First-principles data

Compound, Symmetry, System, Theory, Remark, Result
"Al interstitial in hydrogenated amorphous silicon carbonitride (a-SiCN:H, 39 at.% H)", -, "charge +1, mean over cells", RPA on r2SCAN's orbitals, not checked against measurements; the glass is a bond-switching model; a lower path may be missing; from 1 of 4 cells, "change in the 10 Å migration barrier from the lowest site, relative to r2SCAN 0.10 eV"
wurtzite GaN, P63mc, "O on N's site next to a vacancy of Ga, in its lowest form at each charge", HSE06 hybrid DFT, not checked against measurements, "change in defect formation energy at -1.5% volumetric strain under hydrostatic deformation, charge state -2, Fermi level at the VBM 43 meV; change in defect formation energy at +1.5% volumetric strain under hydrostatic deformation, charge state -2, Fermi level at the VBM -59 meV; change in defect formation energy at -2% biaxial strain in the (001) plane for charge state -2, with the Fermi level at the VBM -52 meV; change in defect formation energy at +2% biaxial strain in the (001) plane for charge state -2, with the Fermi level at the VBM -385 meV; formation energy at -1% strain under [100] uniaxial stress relative to the unstrained crystal, charge state -2, energetically most favourable orientation, Fermi level at the valence band maximum -84 meV; formation energy at +1% strain under [100] uniaxial stress relative to the unstrained crystal, charge state -2, energetically most favourable orientation, Fermi level at the valence band maximum -89 meV"